When the gas-phase bond fission of TaF5(NH3) yielding TaF4(NH3) + F is calculated with CCSD(T)//ωB97X-D3(BJ) (remark: not checked against measurements), the D_0 is 6.36 eV.